{"compound": "triclinic Sn2Ge5Se3Te4", "space_group": "P1, triclinic", "system": "neutral Sn-site vacancy (next to 2 Se and 4 Te), 28-site supercell", "method": "r2SCAN", "calculated E_gap (HOMO-LUMO) [eV]": 0.000}
{"compound": "triclinic Rh2Cu5", "space_group": "P-1, triclinic", "method": "HSE06", "DOS within ~0.4 eV of E_F [states/eV per atom]": 0.511}
{"compound": "rhombohedral La2PTe", "space_group": "R-3m, rhombohedral", "method": "r²SCAN+SOC", "DOS within ~0.4 eV of E_F [states/eV per atom]": 0.418}
{"compound": "TiTaMnIr", "space_group": "F-43m", "system": "(110) surface, 8.7 Å film", "method": "rMS-RPBEl", "DOS within ~0.2 eV of E_F [states/eV per atom]": 0.536}
{"compound": "tetragonal BaCaPt(100) surface", "space_group": "P4/nmm, tetragonal", "system": "thickness t = 9.4 Å", "method": "r2SCAN", "γ_surf [J/m²]": 0.42}
{"compound": "tetragonal Rh2Pt(110) surface", "space_group": "I4/mmm, tetragonal", "system": "thickness t = 9.5 Å", "method": "v2-sregTM", "DOS within ~0.2 eV of E_F [states/eV per atom]": 1.769}
{"compound": "cubic HfMn4In", "space_group": "F-43m, cubic", "system": "Ta-on-Hf substitution, 1 in every 4 substituted", "method": "MACE-MPA-0 (machine-learned potential)", "energy of substitution [eV]": 0.40}
{"compound": "Cu2SiSe4", "space_group": "I-42m", "system": "S substituting for Se, 1 in 20", "method": "HSE06", "DOS within ~0.4 eV of E_F [states/eV per atom]": 0.591}
{"compound": "monoclinic RbK4F5(110) surface", "space_group": "C2/m, monoclinic", "system": "thickness t = 10.8 Å", "method": "r2SCAN", "ionisation energy [eV]": 5.64}
{"compound": "Ru2Zn11In", "space_group": "Pmma", "system": "middle pair", "method": "r²SCAN+D3(BJ)-ATM+SOC", "DOS within ~0.4 eV of E_F [states/eV per atom]": 0.354}
{"compound": "rutile NiF2", "system": "O-on-F substitution, 1 in every 16 substituted", "method": "r²SCAN+rVV10", "total spin moment m_s of the cell [Bohr magnetons]": 1, "largest on-site spin moment [Bohr magnetons]": 1.807}
{"compound": "trigonal Ta3W2Mo4", "space_group": "P-3m1, trigonal", "system": "neutral Mo-site vacancy (next to 4 Ta and 4 W), relative to the pure elements, supercell of 36 atoms", "method": "optB88-vdW", "remark": "doubtful: it includes the strain energy of another functional's geometry", "defect formation enthalpy ΔH_f [eV]": 3.46}